Q: What does HSE06 give for cubic Si₅₃C (F4̄3m)?
A: The density ρ is 2.34 g cm⁻³ and the formation energy ΔEcp relative to the most competing phases is 42 meV atom⁻¹.

Task: estimate the r2SCAN result for orthorhombic MnAl₆.
Answer: density ρ 3.39 g cm⁻³, formation energy ΔEcp relative to the most competing phases 16 meV atom⁻¹, cohesive energy of the solid 3.66 eV atom⁻¹ and Fermi-level density of states 0.30 per eV per atom
As measured, MnAl6 (Cmcm) has a density of 3.31 g/cm³ (X-ray density, X-ray diffraction).

Task: estimate the r2SCAN result for D03 Ta₃W (Fm3̄m).
Answer: density ρ 17.36 g cm⁻³, formation energy ΔEcp relative to the most competing phases 24 meV atom⁻¹, cohesive energy of the solid 8.00 eV atom⁻¹ and Fermi-level density of states 0.98 per eV per atom

Q: What does r2SCAN give for tetragonal Ca₂Ta₈O₁₁ (I4/mmm)?
A: The density ρ is 10.45 g cm⁻³, the formation energy ΔEcp relative to the most competing phases is 150 meV atom⁻¹, the cohesive energy of the solid is 7.17 eV atom⁻¹ and the Fermi-level density of states is 0.29 per eV per atom.

Task: estimate the r2SCAN result for FePd6Bi (Fm-3m).
Answer: density ρ 11.87 g cm⁻³, formation energy ΔEcp relative to the most competing phases 41 meV atom⁻¹, cohesive energy of the solid 4.10 eV atom⁻¹ and Fermi-level density of states 0.18 per eV per atom

Q: What does r2SCAN+rVV10 give for monoclinic Pd₅Bi₂ (C2/m)?
A: The density ρ is 12.69 g cm⁻³, the formation energy ΔEcp relative to the most competing phases is -8 meV atom⁻¹, the cohesive energy of the solid is 4.18 eV atom⁻¹ and the Fermi-level density of states is 0.39 per eV per atom.

Task: estimate the r2SCAN result for MgSiO₃ post-perovskite (Cmcm).
Answer: density ρ 4.11 g cm⁻³, formation energy ΔEcp relative to the most competing phases 249 meV atom⁻¹ and cohesive energy of the solid 5.79 eV atom⁻¹
Experimentally, MgSiO3 (enstatite, Pbca) has a density of 3.194 g/cm³ (at STP).

Task: estimate the r2SCAN result for CsScS2 (P63/mmc).
Answer: density ρ 3.88 g cm⁻³, formation energy ΔEcp relative to the most competing phases -10 meV atom⁻¹ and cohesive energy of the solid 4.61 eV atom⁻¹

Q: What does r2SCAN give for cubic Sr₂Rh (Fm3̄m)?
A: The density ρ is 4.78 g cm⁻³, the formation energy ΔEcp relative to the most competing phases is 94 meV atom⁻¹, the cohesive energy of the solid is 3.12 eV atom⁻¹ and the Fermi-level density of states is 1.11 per eV per atom.

Task: estimate the r2SCAN+rVV10 result for rhombohedral CdGa₄Sb₄S (R3m).
Answer: density ρ 5.44 g cm⁻³, formation energy ΔEcp relative to the most competing phases 8 meV atom⁻¹ and cohesive energy of the solid 3.09 eV atom⁻¹

Task: estimate the r2SCAN result for tetragonal PrIr₂Si (I4₁/amd).
Answer: density ρ 12.29 g cm⁻³, formation energy ΔEcp relative to the most competing phases -72 meV atom⁻¹ and Fermi-level density of states 0.29 per eV per atom

Task: estimate the r2SCAN+rVV10 result for cubic La₃AuO (Pm3̄m).
Answer: density ρ 8.50 g cm⁻³, formation energy ΔEcp relative to the most competing phases 113 meV atom⁻¹, cohesive energy of the solid 5.38 eV atom⁻¹ and Fermi-level density of states 0.73 per eV per atom

Q: What does r2SCAN+D4 give for orthorhombic ordered MoTe₀.₅Se₁.₅ (Cmce)?
A: The density ρ is 6.85 g cm⁻³.

Task: estimate the HSE06 result for monoclinic Ba₁₇SrCr₁₂S₃₆ (C2).
Answer: density ρ 4.47 g cm⁻³ and formation energy ΔEcp relative to the most competing phases 44 meV atom⁻¹

Q: What does r2SCAN give for cubic HoIr (Pm3̄m)?
A: The density ρ is 15.27 g cm⁻³, the formation energy ΔEcp relative to the most competing phases is -22 meV atom⁻¹ and the Fermi-level density of states is 0.27 per eV per atom.

Q: What does r2SCAN+rVV10 give for tetragonal AgZn₂InTe₄ (I4̄2m)?
A: The density ρ is 5.85 g cm⁻³, the formation energy ΔEcp relative to the most competing phases is 10 meV atom⁻¹ and the cohesive energy of the solid is 2.82 eV atom⁻¹.